## decomposition of adsorbed cyclo[CH(O)CH2CH2CHCHCH] to adsorbed 1,3-cyclohexadiene and adsorbed O on Mo(110), chd: 1,3-cyclohexadiene
rev-vdW-DF2 results
remark: this method missed its lab check
activation energy from the adsorbed reactant: 0.36 eV

## the reaction MoOI* → MoI* + O* on Si-terminated hexagonal MoSi2(10-11)
rev-vdW-DF2 results
remark: this method missed its lab check
activation energy from the adsorbed reactant: 0.49 eV